Task: estimate the r²SCAN+rVV10 result for a Sn atom (in C6H20N3Sn, which has no bond to the surface; bonded to 3 N) of reacted Sn(NMe2)4 (split into C6H20N3Sn (with H2 from the slab, with no bond to the surface) and C2H7N (with H from the slab, with no bond to the surface)) on (111) surface of TiN with a full oxygen overlayer where the next nitrogen layer would lie and hydrogen on every third oxygen atom (adsorption density 1.08 nm⁻²) (remark: an idealized termination; other products may be lower).
Answer: d_min(Sn–N) 2.08 Å, longest Sn–N bond 2.47 Å and height relative to the topmost heavy atom of the surface before adsorption 2.8 Å

Q: What does r²SCAN+rVV10 give for a Sn atom (in C6H18N3Sn; bonded to 3 N, and to Ir of the surface) of reacted Sn(NMe2)4 (split into C6H18N3Sn (on Ir) and C2H6N (on Ir)) on bare (111)-oriented iridium surface (adsorption density 0.98 nm⁻²) (remark: other products may be lower)?
A: The d_min(Sn–N) is 2.06 Å, the longest Sn–N bond is 2.18 Å, the bond length between adsorbate Sn and surface Ir is 2.54 Å and the height relative to the topmost heavy atom of the surface before adsorption is 2.4 Å.

Task: estimate the r²SCAN+rVV10 result for a Sn atom (bonded to 3 N and C) of gaseous tris(dimethylamido)(isopropyl)tin (Sn(iPr)(NMe2)3) (free molecule).
Answer: d_min(Sn–N) 2.03 Å, longest Sn–N bond 2.04 Å and r(Sn-C) 2.17 Å

Task: estimate the r²SCAN+rVV10 result for a Sn atom (bonded to 4 N, and to Co and Si of the surface) of intact adsorbed Sn(NMe2)4 on clean CoSi2(111) with the surface stacking sequence Si/Co/Si (adsorption density 0.91 nm⁻²) (remark: partly dissociated, with a bond stretched by over 18%; at best metastable, as a reacted form is lower).
Answer: d_min(Sn–N) 2.07 Å, longest Sn–N bond 2.46 Å, bond length between adsorbate Sn and surface Co 2.59 Å, bond length between adsorbate Sn and surface Si 2.88 Å and height relative to the topmost heavy atom of the surface before adsorption 2.0 Å